With RPBE at r2SCAN's lattice, we obtain for an As-on-Ge substitution complexed with a Si-on-Ge substitution (As_{Ge}–Si_{Ge}) in rutile GeO2 in P42/mnm (q = -1, C2v) a ⟨d(Si–O)⟩ over 4 O neighbors of the defect Si of 1.763 Å.

Calculations on a Si-on-In substitution complexed with a Zn-on-In substitution (Si_{In}–Zn_{In}) in c-In2O3 (charge state 0, C1 symmetry) with r²SCAN (remark: the structure may be metastable in r2SCAN) yield a ⟨d(Si–O)⟩ over 4 O neighbors of the defect Si of 1.686 Å and a total spin magnetic moment of 0 Bohr magnetons.